- a-SiCN:H with 39 at.% H (modeled as Si36N22C28H54), one H2 molecule, diffusion bottleneck in a single cell, its center 2.03 Å from the closest atom of the guest-free glass, closest contact d(H···H) = 2.22 Å: r2SCAN on r2SCAN+rVV10 geometries (remark: not checked against measurements; the glass is a bond-switching model) bottleneck energy of the easiest permeation path through the glass, relative to the permeant in vacuum 0.12 eV, diffusion energy barrier ΔE_diff (top of the easiest pathway through the glass, with the lowest-energy site as zero) 0.15 eV